DFT results

When C on As's site next to a vacancy of B in cubic BAs (F-43m) (in its lowest form at each charge) is calculated with HSE06 (remark: not checked against measurements), the change in formation energy at a hydrostatic volume change of -1.5% (charge -2, Fermi level at the valence band top) is -181 meV, the change in formation energy at a hydrostatic volume change of +1.5% (charge -2, Fermi level at the valence band top) is 164 meV, the change in formation energy at -2% biaxial strain in the (001) plane in the most favourable orientation (charge -2, Fermi level at the valence band top) is -759 meV, the change in formation energy at +2% biaxial strain in the (001) plane in the most favourable orientation (charge -2, Fermi level at the valence band top) is -181 meV, the change in formation energy at -1% strain under uniaxial stress along [110] in the most favourable orientation (charge -2, Fermi level at the valence band top) is -341 meV and the change in formation energy at +1% strain under uniaxial stress along [110] in the most favourable orientation (charge -2, Fermi level at the valence band top) is -74 meV.
We ran r²SCAN on Br solute atom at the Σ3 (111) symmetric tilt grain boundary about [1-10] in fcc Cu (most stable site, one solute atom per 0.66 nm²) and found that its shortest Br-Cu distance from the solute is 2.62 Å, its Bader charge of the Br solute is -0.45 e and its Voronoi volume of the Br solute is 12.9 Å³.
We ran HISS on the complex formed by a H interstitial and an O self-interstitial in monoclinic HfO2 (net spin 1 μB at charge -2 and 0 μB at charge -3, in a metastable form at charge -3) (remark: one charge is never the lowest (negative U); the pair isn't bound at some charges) and found that its mass-weighted displacement ΔQ between the charge states (-2/-3) is 9.98 amu^½ Å and its largest displacement of an atom between the charge states (-2/-3) is 1.01 Å.
When Au diffusing by the vacancy mechanism in orthorhombic IrSi (Pnma) (on Ir's site, paired with a vacancy of Ir, axes b < a < c, rich limits set by the pure elements or spontaneous vacancies, ignoring other compounds) is calculated with PBEsol on r²SCAN geometries (remark: the same calculation in r2SCAN missed its lab check; an upper bound; diffusion in real samples may be far faster), the activation energy of diffusion with equilibrium vacancies (Ir-rich) is 4.96 eV and the activation energy of diffusion with equilibrium vacancies (Si-rich) is 3.51 eV.
We ran rev-vdW-DF2//r²SCAN+rVV10 on the reaction O-Ni(iPr-amd)* + H2 → O-NiH* + HiPr-amd (co-reactant's ligand exchange; following O-H* + Ni(iPr-amd)2 → O-Ni(iPr-amd)* + HiPr-amd; the grafted Ni is bonded to one O and one OH of the surface; iPr-amd = N,N'-diisopropylacetamidinato) on α-cristobalite SiO2(101) terminated by 4.9 non-geminal single silanol groups per nm² (1.63 nm² cell) (remark: r2SCAN+rVV10 missed its lab check on barriers; a spin crossing wasn't calculated; the reference surface isn't in its lowest form; the reference surface relaxed to a lower form; the saddle may be that of another motion) and found that its transition-state energy (relative to the separated reactants) is 0.71 eV, its reverse barrier (from the adsorbed products) is 1.34 eV and its overall barrier (largest rise from any state to a later one, desorption included) is 2.35 eV.
When a surface Ta atom (bonded to H and 10 Ta, and to C and O of the adsorbate; 0.1 Å above the adsorbate-free surface's top heavy atom) beside reacted AlMe2(OiPr) (split into C5H12AlO (on Ta) and H (on Ta)) on bare Ta(110) (coverage 0.81 per nm²) is calculated with r²SCAN ΔSCF on r²SCAN+rVV10 geometries (remark: its lab check passed, but had no case like this; other products may be lower), the core-level Ta 4f7/2 binding energy (from the Fermi level, calibrated to one measured line) is 22.34 eV, the core-level Ta 4f7/2 binding-energy shift (relative to the substrate's own line) is 0.78 eV, the initial-state part of the Ta 4f7/2 shift (relative to the substrate's own line) is 0.88 eV and the final-state (screening) part of the Ta 4f7/2 shift (relative to the substrate's own line) is -0.10 eV.
We ran HSE06 on a Si atom (bonded to 4 N at 1.65 to 1.80 Å; 2.8 Å from the defect's centre; 3.4 Å into the amorphous Si3N4 from the interface) at interstitial O (charge -2; 3.2 Å into the amorphous Si3N4 from the interface) in a stack of SiO2 over Si3N4 (remark: one small model of the interface; not converged with the cell's size) and found that its intrinsic-atomic-orbital (IAO) charge of Si (ground state) is 1.45 e.
When Cd diffusing by the vacancy mechanism in cubic Al3Sc (Pm-3m) (on Al's site, paired with a vacancy of Al) is calculated with PBEsol on r²SCAN geometries (remark: the same calculation in r2SCAN missed its lab check), the activation energy of diffusion at a fixed vacancy concentration is 0.99 eV.
When an Al-on-Y substitution in cubic Y2O3 (on the Y site with 6 O neighbours at a mean 2.28 Å, net spin 2 μB at charge +2 and 1 μB at charge +1) is calculated with DD-r²SCAN + one-dimensional multiphonon theory with HSE06 coupling (remark: the host also self-traps holes; from an extrapolated curve; such values missed their lab check badly, and real capture can be far faster), the direct multiphonon capture cross-section at 300 K (hole capture at charge +1) is 5.5e-19 cm².
We ran r²SCAN + T-matrix and Boltzmann transport on a Li-on-C substitution in 4H-SiC (P6_3mc) (4H polytype, quasi-cubic (k) C site, charge +1, Li relaxed off the site, like an interstitial beside a vacancy, no free-carrier scattering, 1e20 defects/cm³, averaged over directions) (remark: this method missed its lab check on dopants that give free carriers; the defect's scattering is probably a little low) and found that its lattice thermal conductivity at 300 K (free paths limited by boundaries to 20 nm) is 21.5 W/(m K), its lattice thermal conductivity at 300 K (free paths limited by boundaries to 100 nm) is 39.7 W/(m K) and its lattice thermal conductivity at 300 K (free paths limited by boundaries to 1000 nm) is 63.7 W/(m K).
We ran HISS on a N-on-O substitution in HfZrO4 (Pc) (on the O site with 1 Hf + 2 Zr neighbours at a mean 2.11 Å, net spin 0 μB at charge +3 and 1 μB at charge +2, in a metastable form at charge +2) (remark: it has rearranged away from the named sites; a lower electronic state was found; the carrier changes its orbital on the way; one vibration describes it poorly; such barriers missed their lab check, and real ones can be far lower) and found that its Marcus capture barrier (electron capture at charge +3) is 0.07 eV.
When the complex formed by a B-on-Be substitution and a B-on-Be substitution in wurtzite BeO (P6_3mc) (charge -2, atom: B with 2 O at 1.40 to 1.62 Å, 1 B at 1.53 Å and 2 Be at 1.97 to 1.99 Å, part of the defect) is calculated with r²SCAN ΔSCF (remark: such values missed their lab check, which had only other elements), the core-level B 1s binding-energy shift (relative to B on Be's site at charge +1) is -6.93 eV, the initial-state part of the B 1s shift (relative to B on Be's site at charge +1) is -5.85 eV and the final-state (screening) part of the B 1s shift (relative to B on Be's site at charge +1) is -1.08 eV.
When a surface Ni atom (bonded to 9 Ni, and to Zn of the adsorbate; level with the adsorbate-free surface's top heavy atom; one of 3 alike) beside the adsorbed product of the step ZnEt2 → ZnEt* + Et* on bare Ni(111) (coverage 1.20 per nm²) is calculated with r²SCAN+rVV10 (remark: the product may have lower forms), the shortest bond length Ni-Ni is 2.40 Å, the longest bond length Ni-Ni is 2.46 Å and the bond length Ni-Zn (to the adsorbate) is 2.45 Å.
We ran r²SCAN-D4//ωB97X-D3(BJ) on the reactant complex of the gas-phase oxidative addition Ru(tmm)(CO)2 + H2S → RuH(tmm)(SH)(CO)2 (singlet; tmm: trimethylenemethane) (remark: not checked against measurements) and found that its enthalpy at 298 K relative to the separated reactants is -108.8 kJ/mol.
We ran RPBE + transition-state theory with a kT/h prefactor on an In dangling bond (backed by two P and one O) near the interface of Al2O3 on In-terminated InP(001) (0.4 Å into the InP from interface 2, the lower cation-terminated (001) face of InP against Al2O3, total charge 0, reaction: In-H → H in one of that atom's back bonds) (remark: one path at one site in one model; the bonds that change differ from those named; the products have a lower arrangement; not checked against measurements) and found that its log10 of the zero-point-corrected reverse rate per second (at 125 °C) is 2.1 and its log10 of the zero-point-corrected reverse rate per second (at 400 °C) is 6.7.
When a Ge-on-La substitution in hexagonal La2O3 (P-3m1) (net spin 0 μB at charge -1 and 1 μB at charge -2) is calculated with r²SCAN (remark: one charge is never the lowest (negative U); one vibration describes it poorly; from an extrapolated curve; such barriers missed their lab check, and real ones can be far lower), the classical capture barrier from the configuration-coordinate curves (electron capture at charge -1) is 0.50 eV and the Marcus capture barrier (electron capture at charge -1) is 0.37 eV.
We ran PBEsol ΔSCF on r²SCAN+rVV10 geometries on an As atom (in AsH; bonded to H, and to N and Si of the surface) of reacted AsH3 (split into AsH (on N and Si), H (on Si) and H (on N)) on bare β-Si3N4(0001) (coverage 0.67 per nm²) (remark: its lab check passed, but had no case like this; the surface is metastable, as it has a lower form; its calibration, in a metal, may not carry over; other products may be lower) and found that its core-level As 3d5/2 binding energy (from the vacuum level of the adsorbate-free surface, calibrated to one measured line) is 47.71 eV.
When Ge on Ga's site with added H near the interface of Al2O3 on cation-terminated In0.5Ga0.5As(001) (3.6 Å into the In0.5Ga0.5As from interface 1, the upper cation-terminated (001) face of In0.5Ga0.5As against Al2O3) is calculated with HSE06 (remark: one site in one model; a metastable level; this method missed its lab check), the transition level above valence band of In0.5Ga0.5As (+1/0) is 0.14 eV.
When an O atom (of a hydroxyl; neighbours Ga at 1.93 Å (which has 5 O), Ga at 2.11 Å (6 O), In at 2.62 Å (6 O); H at 0.982 Å; 0.98 Å from the defect) at interstitial H (charge +1; as a hydroxyl; nearest metals Ga at 2.4 Å, In at 2.6 Å, Ga at 2.6 Å, In at 2.9 Å and In at 2.9 Å) in a-InGaZnO (In:Ga:Zn = 3:1:1) is calculated with LAK with a full core hole on r²SCAN geometries (remark: such values missed their lab check; a learned potential made the glass), the shift of the onset of the O K-edge absorption (relative to the same atom without the defect) is 1.83 eV and the shift of the centroid of the O K-edge absorption (relative to the same atom without the defect) is 0.80 eV.
We ran rev-vdW-DF2//r²SCAN+rVV10 on the etch step (*Ge)Ge(OH)3 + HF(g) → *GeH + GeF(OH)3(g) (HF breaking the last Ge-Ge back bond; once the site has reacted with 2 H2O) on dimerized Ge(100)-(2×1) with one terminal Ge-H bond per dimer atom (1.28 nm² cell) (remark: r2SCAN+rVV10 missed its lab check on barriers; may include the relief of strain in an etched pit) and found that its reverse barrier (from the adsorbed products) is 1.56 eV.
We ran PBEsol on a single C adatom on monolayer MoSe2 (remark: not checked against measurements; the adatom is metastable, as it's lower once it enters or rearranges the surface) and found that its adsorption energy from the free atom (negative if bound) is -4.639 eV.
When single-layer CuInP2Se6 with the CuInP2S6 structure (at +1% biaxial strain, in a form with no polar shift, on the polar form's lattice) is calculated with HSE06 on r²SCAN+rVV10 geometries (remark: not checked against measurements), the energy relative to the polar form is 134.15 meV per 10-atom cell.
We ran LDA on the tetragonal (P42/nmc) phase of ZrO2 doped with In on 6.25% of cation sites, with 1.56% of the O sites vacant for charge compensation (clamped to the polar phase's (001) plane at 0% biaxial strain, in its own lowest orientation, one quasi-random Zr30In2O63 cell) (remark: the same calculation in r2SCAN+rVV10 missed its lab check) and found that its energy relative to the polar Pca21 film is 8.5 meV per formula unit.
We ran r²SCAN+rVV10 on the reaction C2H5* → H* + C2H4(g) (β-hydride elimination; the group's β H atom goes to a surface Sb atom that is three or more bonds from its site) at two bonded surface atoms (Ga-C2H5 and bare Sb) on otherwise clean (110)-oriented GaSb surface (1.58 nm² cell) and found that its length of the new H-Sb bond in the product is 1.70 Å.